DFT results

According to ωB97X-D3(BJ), gaseous RuF(CO)2⁻ (singlet, anion of: dicarbonylfluororuthenium) has a zero-point energy EZP of 0.506 eV, a lowest normal-mode frequency (harmonic) of 70 cm-1 and a highest vibrational frequency in the harmonic approximation of 2009 cm-1.

At the ωB97X-D3(BJ) level, gaseous Ga(NCO)⁺ (doublet, cation of: (isocyanato)gallium) shows a zero-point energy EZP of 0.347 eV.